1. cubic yttrium sesquioxide (space group Ia-3), Hf_Y–O_i, charge 0, spin 1/2, on the Y site with 6 O at a mean 2.28 Å, about C1 symmetry, nucleus: O with 1 Hf at 2.11 Å, 1 O at 2.16 Å and 3 Y at 2.29 to 2.52 Å, part of the defect and with the most spin: HSE06 (remark: this charge is never the stable one) principal component of A(¹⁷O) with the smallest absolute value 40.2 MHz, intermediate-magnitude principal value of the ¹⁷O hyperfine tensor 41.2 MHz, ¹⁷O principal hyperfine coupling constant (largest in magnitude) -244 MHz, core spin-polarisation contribution to A_iso(¹⁷O) 81.5 MHz
2. baddeleyite-type hafnium(IV) oxide, In_Hf–Nb_Hf, charge +1, spin 1/2, about C1 symmetry, nucleus: O with 2 Hf at 2.14 to 2.23 Å and 1 In at 2.21 Å, with the most spin: HSE06 principal component of A(¹⁷O) with the smallest absolute value 77.0 MHz, intermediate-magnitude principal value of the ¹⁷O hyperfine tensor 78.2 MHz, ¹⁷O principal hyperfine coupling constant (largest in magnitude) -296 MHz, core spin-polarisation contribution to A_iso(¹⁷O) 106 MHz
3. anatase titanium(IV) oxide (space group I4_1/amd), Y_Ti–Y_Ti, charge -1, spin 1/2, about C1 symmetry, nucleus: O with 2 Ti at 2.05 to 2.25 Å and 1 Y at 2.37 Å, with the most spin: HSE06 principal component of A(¹⁷O) with the smallest absolute value 82.3 MHz, intermediate-magnitude principal value of the ¹⁷O hyperfine tensor 84.8 MHz, ¹⁷O principal hyperfine coupling constant (largest in magnitude) -310 MHz, core spin-polarisation contribution to A_iso(¹⁷O) 113 MHz
4. monoclinic ZrO2 (space group P21/c), Al on Zr's site next to La on Zr's site, charge -1, spin 1/2, about C1 symmetry, nucleus: O with 1 Al at 1.88 Å, 1 O at 2.12 Å, 1 Zr at 2.15 Å and 1 La at 2.50 Å, with the most spin: HSE06 (remark: this charge is never the stable one) principal component of A(¹⁷O) with the smallest absolute value 12.0 MHz, intermediate-magnitude principal value of the ¹⁷O hyperfine tensor 12.9 MHz, ¹⁷O principal hyperfine coupling constant (largest in magnitude) -229 MHz, core spin-polarisation contribution to A_iso(¹⁷O) 69.3 MHz